Calculated properties

| crystal | symmetry | system | functional | remark | result |
|---|---|---|---|---|---|
| C | Fd-3m | Be on C's site next to Mg on C's site, charge -1, spin 1/2, about Cs symmetry, nucleus: C with 4 C at 1.49 to 1.55 Å, 1.49 Å from the atom with the most spin | PBEsol on HSE06 geometries | - | A_iso(¹³C) -11.2 MHz; ¹³C anisotropic hyperfine parameter b (A∥ = a + 2b) 1.02 MHz; local spin population from Voronoi analysis 0.002 electrons |
| 4H-silicon carbide | - | Mg(Si)-P(C) pair, 4H polytype, charge +2, spin 3/2, on the quasi-cubic site of C and the quasi-cubic site of Si, about C3v symmetry, nucleus: C with 4 Si at 1.87 to 1.90 Å, 2.85 Å from the atom with the most spin, mean of 6 alike | r2SCAN on HSE06 geometries | in a test radical the isotropic part was over 25% off the all-electron value | A_iso(¹³C) 5.31 MHz; ¹³C anisotropic hyperfine parameter b (A∥ = a + 2b) 2.46 MHz |